Calculated properties

Q: What does SCAN+rVV10 give for cubic Cu2O (Pn-3m) ((111) biaxial strain, ε∥ = +3%, ε⊥ = 0)?
A: The E_strain is 17.08 meV per atom and the average in-plane stress (tensile positive) is 7.366 GPa.

Q: What does SCAN give for BeCd3S2Te2 (R3m) (remark: doubtful: it includes the strain energy of another functional's geometry)?
A: The formation energy from the elements is -0.60 eV atom⁻¹.

Q: What does DFT-r2SCAN give for rhombohedral SnZrI6 (R-3)?
A: The computed Eg^dir is 1.533 eV.

Task: estimate the DFT-PBEsol result for orthorhombic ScGe (Cmcm).
Answer: density of electronic states g(E) within roughly 0.2 eV on either side of the Fermi level 0.502 states/eV per atom, average electron speed at the Fermi level 4.491 10⁵ m/s, isotropically averaged Drude plasma energy 3.886 eV and ⟨ρλ⟩ (orientational average) 15.59 10⁻¹⁶ Ω m²

Task: estimate the DFT-r2SCAN result for monoclinic AgAu2TeSe3Br (Cm).
Answer: computed E_gap 1.01 eV

Q: What does mBEEF give for rhombohedral Ga2Al2P3As (R3m)?
A: The formation energy from the elements is -0.59 eV atom⁻¹.

Q: What does DFT-PBEsol give for monoclinic CsInSe (C2/m) (remark: doubtful)?
A: The ε(0) is 10.3.

Task: estimate the SevenNet-l3i5 (machine-learned potential) result for Hf3TiBi2P2 (P3m1).
Answer: arithmetic mean of the Voigt and Reuss shear moduli 44.25 GPa, E_Hill 115.9 GPa, elastic stiffness coefficient c11 150.0 GPa, elastic stiffness coefficient c12 70.99 GPa, elastic stiffness coefficient c13 84.98 GPa and elastic stiffness coefficient c33 133.5 GPa

Q: What does DFT-r2SCAN give for tetragonal SrMgAl3 (I-4m2)?
A: The lattice parameter a is 4.476 angstrom, the cell length c is 11.77 angstrom, the crystallographic density Dx is 2.717 g/cm3 and the mean nearest-neighbor separation is 2.839 angstrom.

Q: What does r2SCAN+SOC give for MoP2 (C2/m)?
A: The density of electronic states g(E) within roughly 0.2 eV on either side of the Fermi level is 0.222 states/eV per atom.

Q: What does AM05 give for orthorhombic Ti3NbSi2 (Cmmm)?
A: The computed E_gap is 0.00 eV.

Experiment gives unstrained HfSiO4 (amorphous) a band gap of 6.0 eV.
Q: What does DFT-HSE06 give for scheelite-type HfSiO4 (-1.2% isotropic strain within the (110) plane)?
A: The computed E_gap is 6.73 eV.

Q: What does MACE-MPA-0 (machine-learned potential) give for orthorhombic Ti3VCN (Imm2)?
A: The formation energy from the elements is -0.90 eV atom⁻¹.

Q: What does DFT-r2SCAN give for GaAl3As3Sb (Amm2)?
A: The volume per atom is 24.5 A^3/atom.

Q: What does DFT-PBEsol give for monoclinic SnTaSbO6 (C2)?
A: The volume per atom is 12.9 A^3/atom.

Task: estimate the DFT-r2SCAN result for trigonal BGa3Al4N8 (P3m1).
Answer: conduction-band effective mass 0.28 m0